Simulation summary

We ran r2SCAN+rVV10 on the lithium thallium fluoride Li₃TlF₆ (P31c) and found that its volume is 10.7 Å³/atom.
When ScAlTeO₆ (21̄1̄2) (P312) is calculated with DFT (r2SCAN), the surface energy is 1.45 J/m2.
We ran DFT (r2SCAN) on BeGa2GeN4 (Pmn21) (temperature: 300) and found that its lattice thermal conductivity in its best direction at 300 K by the Boltzmann equation in r2SCAN is 70.88 W/(m K), its mean lattice thermal conductivity with one isotope of each element at 300 K by the Boltzmann equation in r2SCAN is 76.42 W/(m K), its share of the heat-carrying phonons' scattering that is by four-phonon collisions at 300 K by the Boltzmann equation in r2SCAN is 1.8 %, its free path beyond which half of the heat is carried at 300 K by the Boltzmann equation in r2SCAN is 271.0 nm, its lattice thermal conductivity along a at 300 K by the Boltzmann equation in r2SCAN is 62.53 W/(m K) and its lattice thermal conductivity along b at 300 K by the Boltzmann equation in r2SCAN is 69.98 W/(m K).
When the titanium nickel germanide TiNiGe (F4̄3m) (temperature: 300) is calculated with Boltzmann equation in PET-MAD, on a structure that the potential relaxed and DFT didn't, the mean lattice thermal conductivity at 300 K by the Boltzmann equation in a learned potential is 24.73 W/(m K), the lattice thermal conductivity in its best direction at 300 K by the Boltzmann equation in a learned potential is 24.73 W/(m K), the lattice thermal conductivity in its worst direction at 300 K by the Boltzmann equation in a learned potential is 24.73 W/(m K), the ratio of the best direction's lattice thermal conductivity to the worst's at 300 K by the Boltzmann equation in a learned potential is 1.00, the mean lattice thermal conductivity with one isotope of each element at 300 K by the Boltzmann equation in a learned potential is 28.08 W/(m K) and the mean width of the phonons, as a share of their frequency, at 300 K by the Boltzmann equation in a learned potential is 0.37 %.
When the copper silicide Cu₃Si₂ (R3̄m) is calculated with Meep, on r2SCAN, the contrast of the mask's dense lines is 92.1 % and the mask's difference in best focus between two pitches is 11.1 nm.
We ran DFT (r2SCAN) on Li8Cu16GaSi7 (Fm-3m) and found that its least plasma energy over polarisations is 6.95 eV, its ratio of the second-greatest to the greatest of the three principal plasma energies is 1, its share of sunlight that a flat surface absorbs is 28 %, its transmittance of daylight through a film 10 nm thick is 72 %, its plasmonic quality −ε1/ε2 at 633 nm is 2.81 and its reflectance at 633 nm is 78 %.
When the iron aluminum vanadium oxide FeAlV₂O₈ (P1̄) is calculated with r2SCAN+U, the theoretical least direct gap is 2.10 eV.
We ran DFT (r2SCAN) on Sb₄Si₃O₁₂ (203̄) (C2) and found that its surface energy is 0.75 J/m2.
When the praseodymium rhenium boride PrRe₄B₄ (P4₂/n) is calculated with Meep, on r2SCAN, the contrast of the mask's dense lines is 95.1 % and the mask's difference in best focus between two pitches is 5.4 nm.
We ran r2SCAN+rVV10 on the strontium tin sulfide Sr₃SnS₄ (Pmm2) and found that its magnetic moment is 0.00 μB/atom.
When the tantalum molybdenum nitride TaMo₂N (P4/nmm) (spin-orbit: if heavy) is calculated with the bands' velocities (r2SCAN, with PBEsol's spin-orbit correction), the plasma energy in r2SCAN, with any correction for spin-orbit coupling is 4.87 eV.
When the lanthanum gold telluride La₅AuTe₄ (I4/mmm) (spin-orbit: if heavy) is calculated with the Boltzmann equation for a metal (r2SCAN, scaled by Ziman's formula, with PBEsol's spin-orbit correction), the phonon-limited resistivity at 77 K by Ziman's formula in r2SCAN, with any correction for spin-orbit coupling is 23.43 μΩ cm.
When tricalcium divanadate (P2₁/c) is calculated with hybrid DFT (HSE06), the formation energy is -2.85 eV/atom. Experimentally, Ca3V2O8 (R3c) has a formation enthalpy of -3777.9 kJ/mol (298 K).
When the titanium niobium gallium hydride Ti₂NbGaH (P4/mmm) is calculated with DFT (PBEsol), the shear modulus is 61 GPa and the Young's modulus is 161 GPa.
When CdRe2O8 (P-3m1) is calculated with hybrid DFT (HSE06), the theoretical band gap is 5.53 eV.
When Bi₆TeO₁₂ (C2/m) is calculated with DFT (r2SCAN), the magnetic moment is 0.00 μB/atom.
When the lithium magnesium silicide Li₃Mg₂Si₅ (P4/mmm) is calculated with r2SCAN, for the best-conducting or the mean polarisation, the energy of the lowest plasmon for the best-conducting or the mean polarisation is 15.64 eV.
We ran DFT (r2SCAN) on intermetallic Sc₃TiTa₂ (P4mm) and found that its largest atomic moment is 0.57 μB, its magnetisation is 0.00 T, its size of the spin polarisation at Fermi level is 0.00 % and its lead of parallel spins over the best other order is -12 meV per magnetic atom.
When potassium aurate(III) (Cmce) is calculated with hybrid DFT (HSE06), the theoretical band gap is 3.32 eV.
We ran DFT (r2SCAN) on intermetallic Pt₂Al (331) (Fm3̄m) and found that its work function is 5.15 eV.
We ran DFT (r2SCAN) on intermetallic LiAuIn (P6₃/mmc) and found that its formation energy is -0.49 eV/atom.
When V4O9 (C2/c) is calculated with r2SCAN+U, the formation energy is -2.34 eV/atom.
We ran DFT (r2SCAN) on intermetallic Co₇Ni (P6̄m2) and found that its largest atomic moment is 1.93 μB, its magnetisation is 1.80 T, its size of the spin polarisation at Fermi level is 66 % and its lead of parallel spins over the best other order is 141 meV per magnetic atom.
When hafnium silicon telluride (P4/nmm) is calculated with r2SCAN+D4, the shear modulus is 39 GPa and the Young's modulus is 93 GPa.
We ran r2SCAN+rVV10 on aluminium arsenide (100) (Pbam) and found that its surface energy is 0.78 J/m2.
When AgAsS2 (R-3) (temperature: 300) is calculated with r2SCAN+rVV10, the lattice thermal conductivity in its best direction at 300 K by the Boltzmann equation in r2SCAN is 0.66 W/(m K), the mean lattice thermal conductivity with one isotope of each element at 300 K by the Boltzmann equation in r2SCAN is 0.64 W/(m K), the share of the heat-carrying phonons' scattering that is by four-phonon collisions at 300 K by the Boltzmann equation in r2SCAN is 15.9 %, the free path beyond which half of the heat is carried at 300 K by the Boltzmann equation in r2SCAN is 22.9 nm, the lattice thermal conductivity along a at 300 K by the Boltzmann equation in r2SCAN is 0.66 W/(m K) and the lattice thermal conductivity along b at 300 K by the Boltzmann equation in r2SCAN is 0.66 W/(m K).
When MgGa₂SiP₄ (I4̄2m) is calculated with hybrid DFT (HSE06), the theoretical least direct gap is 2.18 eV and the theoretical band gap with spin-orbit coupling is 2.17 eV.
When the rubidium strontium iron phosphide RbSrFe₄P₄ (P4/mmm) is calculated with DFT (r2SCAN), the volume is 19.1 Å³/atom.
When HgGa₂Si₆Se₂ (P3̄m1) is calculated with HSE06 with spin-orbit coupling where it matters, over all directions, the electron effective mass is 0.35 m_e.
We ran DFT (r2SCAN) on tetragonal zirconium oxide sulfide (P4/nmm) and found that its formation energy is -2.77 eV/atom.
We ran DFT (r2SCAN) on MoNS (P6₃/mmc) and found that its electronic permittivity by r2SCAN is 12.73.
When ScSbO₄ (I4₁md) is calculated with DD-r2SCANH with spin-orbit coupling, the excess of the least direct gap over the band gap by DD-r2SCANH is 0.00 eV.